Simulation summary

[SevenNet-l3i5 (machine-learned potential)] SnSiO4 in #3 (remark: without LO-TO splitting): highest Γ-point phonon frequency = 1024 cm-1
[PBE+D3(BJ)] CdHgBr2I2 in #115: a-axis lattice constant = 4.315 angstrom, c = 11.81 angstrom, volumetric mass density = 5.488 g/cm³, nearest-neighbor distance averaged over all atoms = 2.742 angstrom, shortest Cd–neighbor distance in the first coordination shell = 2.807 angstrom, first-shell Cd bond distance (max.) = 2.807 angstrom
[DFT-PBE] LiCaAgAl in F-43m, at 10 GPa: density of states N(E) averaged over approximately E_F ± 0.2 eV = 0.525 states/eV per atom, mean magnitude of the group velocity on the Fermi surface = 4.715 10⁵ m/s
[DFT-r2SCAN] Cd2TeSe in #8, -3% uniaxial strain along [010]: electron band mass = 0.09 m0